Computed values

## InSe, ultrathin sheet
PBE+D3(BJ)+SOC results
CBM depth below vacuum: 4.35 eV

## ordered TiS1.5Se0.5, ultrathin sheet
HSE results
CBM depth below vacuum: 5.57 eV